DFT results

According to PBEsol ΔSCF on r2SCAN+rVV10 geometries, a surface Mo atom (bonded to 2 O and 10 Mo, and to Cl of the adsorbate; 1.1 Å below the adsorbate-free surface's top heavy atom) beside reacted SiH2Cl2 (split into ClH2Si (on O) and Cl (on Mo)) on (110) surface of molybdenum with a 2×1 superstructure of oxygen in threefold hollows at half-monolayer coverage (adsorbate coverage of 0.89 per nm²) (remark: its lab check passed, but had no case like this; other products may be lower) has a core-level Mo 3d5/2 binding energy (from the Fermi level, calibrated to one measured line) of 228.27 eV and a core-level Mo 3d5/2 binding-energy shift (relative to the substrate's own line) of 0.38 eV.